## wurtzite boron phosphide
PBE results
modulus of rigidity (Hill average): 163.0 GPa
VRH-averaged elastic modulus E: 366.4 GPa
elastic modulus C11: 402.9 GPa
elastic modulus C12: 56.78 GPa
elastic modulus C13: 22.84 GPa
observed: BP (F-43m): shear modulus = 136 GPa, Young's modulus = 324 GPa

## Zr2HfCN2 (I4/mmm, tetragonal)
PET-MAD-S 1.6 (machine-learned potential) results
modulus of rigidity (Hill average): 151.0 GPa
VRH-averaged elastic modulus E: 365.6 GPa
elastic modulus C11: 402.0 GPa
elastic modulus C12: 167.3 GPa
elastic modulus C13: 69.10 GPa
elastic modulus C33: 478.2 GPa

## PbTiO2Te (P4/mmm, tetragonal)
PBE results
remark: doubtful
modulus of rigidity (Hill average): 35.28 GPa
VRH-averaged elastic modulus E: 93.12 GPa
elastic modulus C11: 178.3 GPa
elastic modulus C12: 155.1 GPa
elastic modulus C13: 14.12 GPa
elastic modulus C33: 124.0 GPa

## Ni4PdCuSn2 (R-3m, rhombohedral)
MACE-MPA-0 (machine-learned potential) results
modulus of rigidity (Hill average): 28.21 GPa
VRH-averaged elastic modulus E: 79.72 GPa
elastic modulus C11: 244.5 GPa
elastic modulus C12: 126.9 GPa
elastic modulus C13: 92.96 GPa
elastic modulus C33: 263.8 GPa

## Sn3SSe2 (Immm)
LDA results
modulus of rigidity (Hill average): 35.63 GPa
VRH-averaged elastic modulus E: 89.42 GPa
VRH Poisson's ratio: 0.255
longitudinal sound velocity v_l (polycrystalline): 4.217 km s⁻¹
transverse sound velocity v_t of the polycrystalline aggregate: 2.419 km s⁻¹
Θ_D (elastic): 274.2 K

## ordered Sn0.25Ge0.75Se (Cm, monoclinic)
PET-OMAD-S (machine-learned potential) results
modulus of rigidity (Hill average): 24.43 GPa
VRH-averaged elastic modulus E: 62.21 GPa

## Pd3Pt3Si2 (Pmmm, orthorhombic)
SevenNet-l3i5 (machine-learned potential) results
modulus of rigidity (Hill average): 49.07 GPa
VRH-averaged elastic modulus E: 136.2 GPa

## TiMoCo6 (P4/mmm)
SevenNet-0 (machine-learned potential) results
modulus of rigidity (Hill average): 54.06 GPa
VRH-averaged elastic modulus E: 148.3 GPa
elastic modulus C11: 298.1 GPa
elastic modulus C12: 118.0 GPa
elastic modulus C13: 169.9 GPa
elastic modulus C33: 228.5 GPa